- rhombohedral cesium rhenium chloride CsReCl6 (R-3m), under 2 GPa: DFT (PBEsol) near-Fermi-level density of states (DOS, window half-width ≈ 0.2 eV) 0.521 states/eV per atom, degree of spin polarisation around E_F 97.06 %, highest spin magnetic moment among all atomic sites 1.083 Bohr magnetons
- monoclinic molybdenum zirconium vanadium telluride MoZrVTe6 (Cm): rVV10 near-Fermi-level density of states (DOS, window half-width ≈ 0.2 eV) 0.543 states/eV per atom
- trigonal SnPd3SSe4 (P3m1): rev-vdW-DF2 near-Fermi-level density of states (DOS, window half-width ≈ 0.2 eV) 0.433 states/eV per atom
- orthorhombic PtRu3Zr2Si2Ge (Amm2): vdW-DF2 (remark: doubtful: the average over energy may be far from the value at the Fermi level itself, and can even change the other way) near-Fermi-level density of states (DOS, window half-width ≈ 0.2 eV) 0.610 states/eV per atom
- monoclinic SnSi3C2Ge2 (Cm): r2SCAN meta-GGA near-Fermi-level density of states (DOS, window half-width ≈ 0.2 eV) 0.226 states/eV per atom
- tetragonal Pd-Au-In compound Pd2AuIn (P4/mmm): WC near-Fermi-level density of states (DOS, window half-width ≈ 0.2 eV) 0.178 states/eV per atom, average electron speed at the Fermi level 6.119 10⁵ m/s, VRH shear modulus G 59.93 GPa, isotropic Young's modulus in the Voigt–Reuss–Hill (VRH) scheme 160.3 GPa, C11 221.9 GPa, C12 123.8 GPa
- rhombohedral Pd3SeS5 (R3), -2% biaxial strain parallel to (0001): v2-sregTM near-Fermi-level density of states (DOS, window half-width ≈ 0.2 eV) 0.254 states/eV per atom
- TiMoPt4Ag2 (P-4m2): r²SCAN+rVV10 near-Fermi-level density of states (DOS, window half-width ≈ 0.2 eV) 0.486 states/eV per atom, degree of spin polarisation around E_F 65.14 %, highest spin magnetic moment among all atomic sites 2.475 Bohr magnetons
- orthorhombic Pt-Ni-Cd compound Pt3Ni3Cd2 (Pmmm): DFT-LDA near-Fermi-level density of states (DOS, window half-width ≈ 0.2 eV) 1.061 states/eV per atom, degree of spin polarisation around E_F -29.63 %, highest spin magnetic moment among all atomic sites 0.487 Bohr magnetons
- In4N2PSb (R3m): OFR2 near-Fermi-level density of states (DOS, window half-width ≈ 0.2 eV) 0.205 states/eV per atom
- orthorhombic scandium iron ruthenium silicide Sc3Fe2RuSi3 (Amm2), -3.6% biaxial strain parallel to (001): OFR2 near-Fermi-level density of states (DOS, window half-width ≈ 0.2 eV) 0.362 states/eV per atom, degree of spin polarisation around E_F 23.56 %, highest spin magnetic moment among all atomic sites 0.367 Bohr magnetons
- rhombohedral Ta-W-Al compound TaW6Al (R-3m): DFT-LDA near-Fermi-level density of states (DOS, window half-width ≈ 0.2 eV) 0.628 states/eV per atom
- tetragonal Mg-Zr-Ag compound Mg4ZrAg5 (P4/mmm): HSE06 hybrid DFT near-Fermi-level density of states (DOS, window half-width ≈ 0.2 eV) 0.343 states/eV per atom
- TiMo2Al2 (P4/mbm), -1.2% biaxial strain in the (110) plane: HSE06 hybrid DFT near-Fermi-level density of states (DOS, window half-width ≈ 0.2 eV) 0.161 states/eV per atom, strain energy E_s 5.753 meV atom⁻¹, average in-plane stress (σ_xx + σ_yy)/2 (tensile > 0) -5.044 GPa
- trigonal calcium scandium palladium arsenide CaScPd2As2 (P-3m1): TM near-Fermi-level density of states (DOS, window half-width ≈ 0.2 eV) 0.334 states/eV per atom
- cubic W-Co compound WCo7 (Fm-3m), -1% biaxial strain parallel to (001): HSE06 hybrid DFT near-Fermi-level density of states (DOS, window half-width ≈ 0.2 eV) 0.447 states/eV per atom, degree of spin polarisation around E_F 46.66 %, highest spin magnetic moment among all atomic sites 1.910 Bohr magnetons